{"compound": "aqueous species Ni(NH2OH)(H2O)5²⁺", "system": "octahedral, triplet, ligand bound by 1 amine N, protonated at O on N; ligand, in any protonation state: hydroxylamine", "method": "B3LYP-D4/C-PCM with no outer waters", "distance from the Ni center to the coordinated amine nitrogen [angstrom]": 2.086, "shortest Ni–Ow bond distance [angstrom]": 2.092, "greatest nickel–oxygen bond length to an aqua ligand [angstrom]": 2.100}